First-principles data

When a huntite-type YAl3B4O12(10-11) slab (O termination above O and Al, from the bulk band edges) is calculated with hybrid DFT (HSE06), the electron affinity χ is 1.5 eV.
When interstitial Br diffusion in wurtzite AlN (singly negative) is calculated with DFT (r2SCAN) (remark: r2SCAN's barrier changed by +0.30 eV from the smaller supercell to the larger, so it may not be converged in the cell's size), the Em in the (0 0 1) plane is 1.24 eV and the three-dimensional diffusion barrier (upper limit) is 2.02 eV.
When a random alloy of LiTa0.625Nb0.375O3 (#161) is calculated with hybrid DFT (HSE06), the calculated band gap in the presence of spin-orbit coupling is 5.09 eV, the calculated lowest direct bandgap is 5.15 eV, the calculated Eg bowing factor is 0.72 eV and the bowing parameter with spin-orbit coupling is 0.57 eV.
When interstitial P in zinc-blende InP (F-43m) is calculated with r2SCAN+rVV10 with HSE06 band edges, the (0/-) defect level above the top of the valence band is 1.32 eV and the (0/-) defect level below the bottom of the conduction band is 0.09 eV.
When a dilute Cu solute in Cr3C (#62) is calculated with DFT (r2SCAN) (remark: it replaces Cr; with a chemical potential of 0.0 eV for the replaced atom), the ΔH_sol (elemental solute reference) is 0.96 eV.
When Vac_O (q = 0) in MoVO2 (#7) (Wyckoff 2a, (x, y, z) = (0.16, 0.24, 0.38), O-rich chemical potentials) is calculated with r2SCAN+U, the defect formation enthalpy ΔHf is 5.4 eV.
We ran r2SCAN with HSE06 band edges on C vacancy in Mg2C3 (Pnnm) (site 4g at 0.21 0.88 0) and found that its ZPL position for electron capture by a center of charge +1 is 1.26 eV, its Franck-Condon shift dFC for capture of an electron by a center of charge +1 is 0.70 eV, its average phonon energy for electron capture in charge state +1 is 53 meV, its Huang–Rhys factor S (lower bound, electron capture, q = +1) is 13.2, its classical NMP barrier (e⁻ capture, initial charge state +1) is 0.11 eV and its emission peak energy for radiative electron capture in charge state +1 is 0.57 eV.
When the (100) surface of Ba2Hf3O8 (C2/m) (ending in Ba over 4 O) is calculated with DFT (r2SCAN), the vertical relaxation of surface barium (negative towards the centre of the slab) is -0.27 Å.